{"formula": "Pt₂HfSi₂", "sg": "#139", "case": "neutral Si vacancy (VSi), 25-atom simulation cell, with respect to the elemental phases", "xc": "r²SCAN", "formation energy E_f [eV]": 0.94}
{"formula": "MgPdAuZn", "sg": "F-43m", "case": "(110) surface, 8.8 Å film", "xc": "PBEsol", "surface energy σ [J/m²]": 1.13}
{"formula": "ZnPd₅", "sg": "#189", "xc": "r2SCAN+D3(BJ)", "cell volume per atom [Å^3/atom]": 14.4}
{"formula": "U₃Si (triuranium silicide)", "sg": "#140", "case": "(101) surface, film 9.7 angstroms in thickness", "xc": "r²SCAN", "surface energy σ [J/m²]": 1.81}